The reaction H2O(g) + CH3* → OH* + CH4(g) (exchange with a surface group; the molecule's H atom bonds to the surface group's C atom, and the rest of the molecule stays on the surface) at a surface In atom on H-terminated InN(0001) apart from the reaction site (three out of four top-layer atoms carry H, as does an In next to the site, 1.30 nm² simulation cell) was studied in ωB97M-V//r2SCAN+rVV10 (remark: not checked against measurements), where its activation barrier (from the adsorbed state) equals 0.93 eV, its transition-state energy (relative to the separated reactants) equals -0.23 eV and its reverse barrier (from the adsorbed products) equals 0.66 eV.